First-principles data

| compound | space group | expt. | functional | result |
|---|---|---|---|---|
| Li2PbGeBr6 | R3 | - | r²SCAN shifted to the HSE06 gap+SOC | refractive index at long wavelengths 2.17; electronic permittivity 4.69; refractive index at 589 nm 2.29; birefringence at long wavelengths 0.022; birefringence at 589 nm 0.029; Abbe number 11 |
| cubic BiCs2F6Tl | Fm-3m, No. 225 | - | r²SCAN shifted to the HSE06 gap+SOC | refractive index at long wavelengths 1.72; electronic permittivity 2.95; refractive index at 589 nm 1.78; Abbe number 13; onset of direct absorption at 1 per μm 2.83 eV; theoretical onset above band gap 0.06 eV |
| hexagonal BiCsSn | P63mc, No. 186 | - | r²SCAN+rVV10 shifted to the HSE06 gap | refractive index at long wavelengths 3.82; electronic permittivity 14.6; refractive index at 589 nm 3.97; birefringence at long wavelengths 0.456; birefringence at 589 nm 0.999; onset of direct absorption at 1 per μm 0.32 eV |
| Au3O2(CO3)2 | P21/c | - | r²SCAN shifted to the HSE06 gap | refractive index at long wavelengths 2.66; electronic permittivity 7.10; birefringence at long wavelengths 0.935; birefringence at 589 nm 1.338; onset of direct absorption at 1 per μm 1.12 eV; theoretical onset above band gap 0.04 eV |
| monoclinic Pm2Rb3Te6Tm | C2/m, No. 12 | - | r²SCAN+rVV10 shifted to the HSE06 gap | refractive index at long wavelengths 2.48; electronic permittivity 6.14; refractive index at 589 nm 2.78; birefringence at long wavelengths 0.164; birefringence at 589 nm 0.302; onset of direct absorption at 1 per μm 2.77 eV |
| FrPbCl3 | P4/mbm | - | r²SCAN shifted to the HSE06 gap+SOC | refractive index at long wavelengths 1.99; electronic permittivity 3.96; refractive index at 589 nm 2.15; birefringence at long wavelengths 0.032; birefringence at 589 nm 0.063; onset of direct absorption at 1 per μm 1.82 eV |
| hexagonal Ba4ClGe3NaS10 | P63, No. 173 | - | r²SCAN+rVV10 shifted to the HSE06 gap | refractive index at long wavelengths 2.17; electronic permittivity 4.69; refractive index at 589 nm 2.25; birefringence at long wavelengths 0.023; birefringence at 589 nm 0.024; Abbe number 18 |
| orthorhombic FOY | Fddd, No. 70 | FOY (orthorhombic): refractive index = 1.76 (at 589 nm) | r²SCAN shifted to the HSE06 gap | refractive index at long wavelengths 1.72; electronic permittivity 2.94; refractive index at 589 nm 1.73; birefringence at long wavelengths 0.033; birefringence at 589 nm 0.035; Abbe number 59 |
| tetragonal CaMg30O32Sr | P4/mmm, No. 123 | - | r²SCAN shifted to the HSE06 gap | refractive index at long wavelengths 1.71; electronic permittivity 2.92; refractive index at 589 nm 1.73; birefringence at long wavelengths 0.001; birefringence at 589 nm 0.001; Abbe number 62 |
| trigonal Li2MgO8P2Ra | P-3, No. 147 | - | r²SCAN shifted to the HSE06 gap | refractive index at long wavelengths 1.64; electronic permittivity 2.68; refractive index at 589 nm 1.65; birefringence at long wavelengths 0.013; birefringence at 589 nm 0.014; Abbe number 80 |
| U2O3Br4 | C2/m | - | r²SCAN+rVV10 shifted to the HSE06 gap | refractive index at long wavelengths 1.96; electronic permittivity 3.83; refractive index at 589 nm 2.03; birefringence at long wavelengths 0.167; birefringence at 589 nm 0.212; Abbe number 17 |
| orthorhombic CaCl3FTl2 | Immm, No. 71 | - | r²SCAN+rVV10 shifted to the HSE06 gap | refractive index at long wavelengths 1.90; electronic permittivity 3.62; refractive index at 589 nm 1.96; birefringence at long wavelengths 0.024; birefringence at 589 nm 0.019; Abbe number 23 |